DFT results

Compound; Symmetry; Case; Method; Remark; Result
Ta2N; P-31m; interstitial He diffusion, at the highest-energy saddle point for 3D diffusion, He coordinated by 4 Ta and 3 N; r2SCAN; rough, from a coarse k-mesh; relaxation volume 5.9 Å³
alpha-Al2O3; -; Hf at the Al position next to F at the O position, most stable geometry for each charge state; DD-r2SCAN; not checked against measurements; "relaxation volume (charge +1, Fermi level at the valence band top) 13.3 Å³; relaxation volume (charge +1, Fermi level at the conduction band bottom) 21.3 Å³"
cubic BN; -; Mg at the B position next to Mg at the B position, most stable geometry for each charge state; DD-r2SCAN; not checked against measurements; "relaxation volume (charge -1, Fermi level at the valence band top) 20.1 Å³; relaxation volume (charge -1, Fermi level at the conduction band bottom) 19.5 Å³; slope of the formation energy with tensile biaxial strain in the (001) plane (charge -1, Fermi level at the valence band top, minimum over orientations) -850 meV/%; slope of the formation energy with tensile biaxial strain in the (001) plane (charge -1, Fermi level at the valence band top, maximum over orientations) -721 meV/%; slope of the formation energy with tensile strain under uniaxial stress along [110] (charge -1, Fermi level at the valence band top, minimum over orientations) -473 meV/%; slope of the formation energy with tensile strain under uniaxial stress along [110] (charge -1, Fermi level at the valence band top, maximum over orientations) -255 meV/%"
monoclinic ZrO2; P2_1/c; Ta at the Zr position next to Ga at the Zr position, most stable geometry for each charge state; r2SCAN; not checked against measurements; "relaxation volume (charge -1, Fermi level at the valence band top) -3.4 Å³; relaxation volume (charge -1, Fermi level at the conduction band bottom) -3.6 Å³"
Zr3Al; Pm-3m; missing Zr atom next to interstitial C; r2SCAN; probably only metastable against splitting into two defects; "relaxation volume (216-site supercell) 1.6 Å³; distance from the defect atom to the nearest Zr atom 2.19 Å; distance from the C defect atom to the center of the vacant site 2.15 Å"
β-Ga2O3; C2/m; Ca on Ga's site next to Sn on Ga's site, in its lowest form at each charge; r2SCAN; not checked against measurements; "relaxation volume (charge 0) 18.1 Å³; slope of the formation energy with tensile biaxial strain in the (001) plane (charge 0) -312 meV/%; slope of the formation energy with tensile strain under uniaxial stress along [100] (charge 0) -60 meV/%"
4H-SiC; -; interstitial F next to Mg at the Si position, most stable geometry for each charge state; r2SCAN; not checked against measurements; "relaxation volume (charge 0) 15.5 Å³; slope of the formation energy with tensile biaxial strain in the (001) plane (charge 0) -325 meV/%; slope of the formation energy with tensile strain under uniaxial stress along [100] (charge 0, minimum over orientations) -152 meV/%; slope of the formation energy with tensile strain under uniaxial stress along [100] (charge 0, maximum over orientations) -119 meV/%"
wurtzite AlN; -; Zr at the Al position next to C at the N position, most stable geometry for each charge state; r2SCAN; not checked against measurements; "relaxation volume (charge +1, Fermi level at the valence band top) 11.6 Å³; relaxation volume (charge +1, Fermi level at the conduction band bottom) 18.3 Å³; slope of the formation energy with tensile biaxial strain in the (001) plane (charge +1, Fermi level at the valence band top) -252 meV/%; slope of the formation energy with tensile strain under uniaxial stress along [100] (charge +1, Fermi level at the valence band top) -90 meV/%"
Ti5Si3; P6_3/mcm; Cl on Si's site near Si on Ti's site, single substitution at one Ti site, Wyckoff 4d; r2SCAN; probably only metastable against splitting into two defects; "relaxation volume (192-site supercell) -2.8 Å³; distance from the defect atom to the nearest Ti atom 2.42 Å"
monoclinic HfO2; P2_1/c; Sc at the Hf position next to Sc at the Hf position, most stable geometry for each charge state; HSE06; "the pair may not be bound; not checked against measurements"; "relaxation volume (charge -2, Fermi level at the valence band top) 1.6 Å³; relaxation volume (charge -2, Fermi level at the conduction band bottom) 1.4 Å³; slope of the formation energy with tensile biaxial strain in the (001) plane (charge -2, Fermi level at the valence band top) -81 meV/%; slope of the formation energy with tensile strain under uniaxial stress along [100] (charge -2, Fermi level at the valence band top) -86 meV/%"
cubic Sc2O3; -; interstitial H next to Al at the Sc position, most stable geometry for each charge state; DD-r2SCAN; not checked against measurements; "relaxation volume (charge +1, Fermi level at the valence band top) -6.0 Å³; relaxation volume (charge +1, Fermi level at the conduction band bottom) -4.7 Å³; slope of the formation energy with tensile biaxial strain in the (001) plane (charge +1, Fermi level at the valence band top, minimum over orientations) 54 meV/%; slope of the formation energy with tensile biaxial strain in the (001) plane (charge +1, Fermi level at the valence band top, maximum over orientations) 114 meV/%; slope of the formation energy with tensile strain under uniaxial stress along [110] (charge +1, Fermi level at the valence band top, minimum over orientations) 5 meV/%; slope of the formation energy with tensile strain under uniaxial stress along [110] (charge +1, Fermi level at the valence band top, maximum over orientations) 48 meV/%"
B1 TaC; -; Ru at the Ta position; r2SCAN; not checked against measurements; "relaxation volume -1.5 Å³; slope of the formation energy with tensile biaxial strain in the (001) plane 51 meV/%; slope of the formation energy with tensile strain under uniaxial stress along [100] 22 meV/%"
cubic InP; F-43m; interstitial H next to S at the P position, most stable geometry for each charge state; DD-r2SCAN; the pair may not be bound; "relaxation volume (charge +2, Fermi level at the valence band top) 17.8 Å³; relaxation volume (charge +2, Fermi level at the conduction band bottom) 45.8 Å³; slope of the formation energy with tensile biaxial strain in the (001) plane (charge +2, Fermi level at the valence band top, minimum over orientations) -72 meV/%; slope of the formation energy with tensile biaxial strain in the (001) plane (charge +2, Fermi level at the valence band top, maximum over orientations) -72 meV/%; slope of the formation energy with tensile strain under uniaxial stress along [110] (charge +2, Fermi level at the valence band top, minimum over orientations) -46 meV/%; slope of the formation energy with tensile strain under uniaxial stress along [110] (charge +2, Fermi level at the valence band top, maximum over orientations) -25 meV/%"
Ti; P6_3/mmc; interstitial He, another low-energy configuration, He with 4 neighboring Ti, 1.65 Å from the closest Ti site of the perfect crystal; r2SCAN; rough, from a coarse k-mesh; relaxation volume 7.6 Å³
zinc blende GaAs; F-43m; S at the As position next to Mg at the Ga position, most stable geometry for each charge state; HSE06; -; "relaxation volume (charge 0) 2.3 Å³; slope of the formation energy with tensile biaxial strain in the (001) plane (charge 0) -12 meV/%; slope of the formation energy with tensile strain under uniaxial stress along [110] (charge 0, minimum over orientations) -6 meV/%; slope of the formation energy with tensile strain under uniaxial stress along [110] (charge 0, maximum over orientations) -5 meV/%"
Ni2Si; Pnma; interstitial B, another low site, B next to 6 Ni and 3 Si, 1.30 Å from the nearest ideal Si site; r2SCAN; rough, from a coarse k-mesh; relaxation volume 8.6 Å³
wurtzite ZnO; P63mc; Rh on Zn's site, in its lowest form at each charge; HSE06; not checked against measurements; "relaxation volume (charge +1, Fermi level at the valence band top) 8.3 Å³; relaxation volume (charge +1, Fermi level at the conduction band bottom) 10.9 Å³; slope of the formation energy with tensile biaxial strain in the (001) plane (charge +1, Fermi level at the valence band top) -168 meV/%; slope of the formation energy with tensile strain under uniaxial stress along [100] (charge +1, Fermi level at the valence band top) -47 meV/%"
wurtzite GaN; P63mc; Ca on Ga's site next to interstitial H, in its lowest form at each charge; HSEsol; not checked against measurements; "relaxation volume (charge +1, Fermi level at the valence band top) 13.3 Å³; relaxation volume (charge +1, Fermi level at the conduction band bottom) 19.2 Å³; slope of the formation energy with tensile biaxial strain in the (001) plane (charge +1, Fermi level at the valence band top) -314 meV/%; slope of the formation energy with tensile strain under uniaxial stress along [100] (charge +1, Fermi level at the valence band top, minimum over orientations) -107 meV/%; slope of the formation energy with tensile strain under uniaxial stress along [100] (charge +1, Fermi level at the valence band top, maximum over orientations) -102 meV/%"
HfZrO4; Pc; Ta on Hf's site next to Y on Hf's site, an ordered alloy, in its lowest form at each charge; HSE06; not checked against measurements; "relaxation volume (charge -1, Fermi level at the valence band top) 5.1 Å³; relaxation volume (charge -1, Fermi level at the conduction band bottom) 3.3 Å³"
hexagonal GeO2; -; interstitial Br, lowest-energy state along the hop path; HSE06; "a rival form or path lies close; not checked against measurements"; "relaxation volume (charge -1, Fermi level at the valence band top) 41.0 Å³; relaxation volume (charge -1, Fermi level at the conduction band bottom) 32.1 Å³"
ZrSiO4; I41/amd; N on O's site next to Y on Zr's site, in its lowest form at each charge; r2SCAN; "the pair may not be bound; not checked against measurements"; "relaxation volume (charge -2, Fermi level at the valence band top) 12.5 Å³; relaxation volume (charge -2, Fermi level at the conduction band bottom) 3.6 Å³; slope of the formation energy with tensile biaxial strain in the (001) plane (charge -2, Fermi level at the valence band top) -185 meV/%; slope of the formation energy with tensile strain under uniaxial stress along [100] (charge -2, Fermi level at the valence band top, minimum over orientations) -92 meV/%; slope of the formation energy with tensile strain under uniaxial stress along [100] (charge -2, Fermi level at the valence band top, maximum over orientations) -86 meV/%"
diamond cubic Si; Fd-3m; interstitial Fe next to In on a lattice site, most stable geometry for each charge state; HSE06; -; "relaxation volume (charge 0) 16.5 Å³; slope of the formation energy with tensile biaxial strain in the (001) plane (charge 0, minimum over orientations) -136 meV/%; slope of the formation energy with tensile biaxial strain in the (001) plane (charge 0, maximum over orientations) -109 meV/%; slope of the formation energy with tensile strain under uniaxial stress along [110] (charge 0, minimum over orientations) -64 meV/%; slope of the formation energy with tensile strain under uniaxial stress along [110] (charge 0, maximum over orientations) -41 meV/%"
θ-TaN; P-6m2; As on N's site next to a vacancy of N, in the lowest form on its migration path; r2SCAN; "a rival form or path lies close; a doubtful electronic state; not checked against measurements"; relaxation volume 13.9 Å³
zinc blende ZnS; -; interstitial Al, lowest-energy state along the hop path; PBEsol; "a rival form or path lies close; not checked against measurements"; "relaxation volume (charge +1, Fermi level at the valence band top) 20.7 Å³; relaxation volume (charge +1, Fermi level at the conduction band bottom) 29.4 Å³"